At the PBEsol level, the (110) surface of Fe2PtPdNi2 (space group P4/mmm) (5.6 Å film) shows a total magnetic moment per atom of 1.36 Bohr magnetons per atom.
At the HISS level, a CaHfO₃(11-20) slab (space group R-3, #148) (5.5 Å thick film) shows a calculated lowest direct band-gap energy E_dir of 5.839 eV.
According to M05, a neutral Al antisite on the Sb site (site 3 of 3) in InAl₅As₃Sb₃ (space group P3m1, #156) (supercell size: 36 atoms) (remark: doubtful: the moment doesn't fit the electron count, so bands are partly filled on this k-mesh) has a total spin moment m_s of the cell of 1 μB and a largest local magnetic moment (spin contribution) of 0.096 μB.
According to r2SCAN+SOC, a neutral Nb antisite on the Al site (site 3 of 6) in Ta₂NbNi₃Al₆ (space group Cm, #8) (supercell size: 36 atoms) has an average DOS within approximately ±0.4 eV of the Fermi level of 0.611 states/eV per atom.
At the AK13 level, a Te-on-Se substitution (site 3 of 4) in MgZn₂SSe₂ (space group Cm, #8) (1 out of 8) shows a calculated largest gap near E_F of 3.071 eV and a calculated energy separation between the highest filled and lowest empty states of 3.071 eV.
At the PBEsol level, SrLa₃Au₄ (space group P4/mmm, #123) shows an average DOS within approximately ±0.4 eV of the Fermi level of 0.803 states/eV per atom.
According to SCAN+rVV10, a neutral N vacancy (site 1 of 3) in GaAl5N3As3 (space group P1) (24-atom cell) has an average DOS within approximately ±0.4 eV of the Fermi level of 0.125 states/eV per atom.
According to HSE06, a BaSrSeTe(11-20) slab (space group R3m, #160) (11.6 Å thick film) has a calculated electronic band gap of 2.28 eV.
According to r2SCAN+D3(BJ), Al2Se2S3 (space group C2/m) has a calculated density of 3.248 g/cm³, a mean distance to the closest neighbouring atom of 2.341 Å, a cell parameter a of 12.48 Å, a cell length b of 3.624 Å, a lattice constant c of 8.655 Å and a conventional unit-cell parameter β of 126.4 °.
At the HSE06 level, a Pd-on-Si substitution in TiSi₂ (space group P3₂12, #153) (1 out of 18) shows an average DOS within approximately ±0.4 eV of the Fermi level of 0.364 states/eV per atom.
According to rMS-RPBEl, an Y₄Ir₂Pd(10-11) slab (space group R-3m, #166) (8.2 Å thick film) has an average DOS within approximately ±0.2 eV of the Fermi level of 0.791 states/eV per atom.
At the PBEsol level, TlCdInBr₆ (space group P312, #149) shows a bulk modulus K of 18 GPa.
At the r2SCAN level, a Pd₂AgSn₂(10-10) slab (space group P-3m1, #164) (7.8 Å thick film) shows a surface energy of 1.18 J/m^2.
According to HSE06, a Pb₃SnSe₄(100) slab (space group I4/mmm, #139) (9.1 Å thick film) has an E_vac − E_CBM of 3.53 eV.
According to rVV10, an I-on-Te substitution (site 2 of 4) in NbMo₃Se₄Te₄ (space group P3m1, #156) (6.25% I substitution) has an average DOS within approximately ±0.4 eV of the Fermi level of 0.287 states/eV per atom.
At the rVV10 level, ZrPtSSe₃ (space group Cm, #8) shows an E_form of -0.81 eV atom⁻¹.
At the PBEsol level, a (110) film of LaSc2Al3 (about 12 Å thick (on the ordered crystal's own axes)) shows a cell parameter a of 4.893 Å, a cell length b of 10.61 Å, a mean distance to the closest neighbouring atom of 2.933 Å and a distance between the outermost atomic planes of 10.28 Å.
At the optPBE-vdW level, LuAu₃ (space group Pmmn, #59) shows an average DOS within approximately ±0.4 eV of the Fermi level of 0.358 states/eV per atom.
At the HSE06@PBE level, a sheet of In3Ga3Se4Te2 (space group Cm) (1 layer) shows a calculated electronic band gap of 2.01 eV.
According to r2SCAN, Na₄NiPtSe₄ (space group Cm, #8) has a Hill shear modulus of 15.73 GPa, an E_VRH of 41.47 GPa, a highest Γ-point phonon frequency of the simulation cell of 274.7 cm^-1, an alloy formation enthalpy from the Cmc21 parent compounds Na₂PtSe₂ and Na₂NiSe₂ of 5.991 meV/atom, a Poisson's ratio from the Hill-averaged bulk and shear moduli of 0.318 and a longitudinal wave speed c_L in a polycrystal of 3.434 km/s.
According to HSE06, the (110) surface of Pd5Ge (space group C2/m) (8.9 Å film) (remark: doubtful: it includes the strain energy of another functional's geometry) has a surface energy of 1.31 J/m^2.
At the SOGGA level, Nb₁₀LiGa₇ (space group P1, #1) (middle impurity pair) (remark: doubtful: it includes the strain energy of another functional's geometry) shows a defect–defect interaction energy (negative if attractive) of -0.004 eV.
At the PBEsol level, MgPtO₃ (space group R3c, #161) (remark: without LO-TO splitting) shows a highest Γ-point phonon frequency of 630 cm^-1.
At the PBEsol level, a W₅Ag₃(100) slab (space group Immm, #71) (8.3 Å thick film) shows a work function Φ of 4.28 eV.